{"formula": "Mn2TiSe4", "sg": "Cm", "xc": "r2SCAN", "shortest distance between two atoms [Å]": 2.526}
{"formula": "FeSbTe", "sg": "P21/c", "xc": "PBEsol", "shortest distance between two atoms [Å]": 2.467}
{"formula": "monoclinic W7Mo5", "sg": "No. 12", "xc": "r2SCAN", "shortest distance between two atoms [Å]": 2.735}
{"formula": "monoclinic ZrNbNO3", "sg": "No. 4", "xc": "HSE06", "shortest distance between two atoms [Å]": 1.917}
{"formula": "TaMo", "sg": "C2/m", "xc": "r2SCAN", "shortest distance between two atoms [Å]": 2.741}
{"formula": "La8AuZn2", "sg": "C2/m", "xc": "r2SCAN", "shortest distance between two atoms [Å]": 3.022}
{"formula": "monoclinic Sc3GaN4", "sg": "No. 12", "xc": "HSE06", "shortest distance between two atoms [Å]": 2.166}
{"formula": "AgGeSiP3", "sg": "Cm", "xc": "r2SCAN", "shortest distance between two atoms [Å]": 2.191}
{"formula": "cubic LaN2 (110) surface", "sg": "No. 225", "case": "8.1 Å thick layer", "xc": "r2SCAN", "remark": "doubtful", "shortest distance between two atoms [Å]": 1.185}
{"formula": "M-fergusonite lutetium niobate", "xc": "HSE06", "shortest distance between two atoms [Å]": 1.842}
{"formula": "fergusonite LaNbO4", "sg": "C2/c", "xc": "HSE06", "shortest distance between two atoms [Å]": 1.840}
{"formula": "monoclinic SrPdIn4", "sg": "No. 11", "xc": "r2SCAN", "shortest distance between two atoms [Å]": 2.668}
{"formula": "monoclinic Y3CoTe", "sg": "No. 11", "xc": "PBEsol", "shortest distance between two atoms [Å]": 2.354}